Computed values

Q: What does HSE06 hybrid DFT give for N on O's site near the interface of amorphous SiO2 on amorphous InGaZnO4 (model 2) (1.5 Å into the amorphous InGaZnO4 from interface 1) (remark: one site in one model; a metastable level; an unsure charge correction; this method missed its lab check)?
A: The transition level above valence band of amorphous InGaZnO4 (+3/+2) is 1.16 eV.